DFT results

* Rb2Ni3Se4 in Fddd, No. 70, gap: G0W0, wavelength: 589, thickness: 500: r2SCAN+rVV10 with independent particles and G0W0's gap spread of the onset of absorption between polarisations 0.43 eV, limiting solar efficiency of a film 500 nm thick 25.0 %, electronic permittivity by independent particles 7.54